First-principles data

amorphous In-Zn oxide (In:Zn = 1:2), O atom (bonded to 2 In and 2 Zn; to 2 In and 3 Zn without the defect; 3.20 Å from the defect) at an O vacancy holding one H (charge +1; as H on metal; the missing O was bonded to 2 In and 2 Zn; nearest metals Zn at 1.9 Å, In at 2.0 Å, Zn at 2.3 Å, In at 2.4 Å and Zn at 3.3 Å)
functional: HSE06 on r²SCAN geometries
remark: such values missed their lab check; a learned potential made the glass
¹⁷O quadrupole coupling C_Q (eQV_zz/h): 3.00 MHz